Simulation summary

USSe [Pnma, No. 62], +1% uniaxial strain along [100]
functional: GGA-PBEsol
DOS within ~0.4 eV of E_F: 1.929 states/eV per atom
spin polarisation of the electronic states near the Fermi level: 91.88 %
largest local magnetic moment (spin contribution): 1.793 Bohr magnetons
E_strain: 0.703 meV per atom
σ_uniaxial (tensile > 0): 0.974 GPa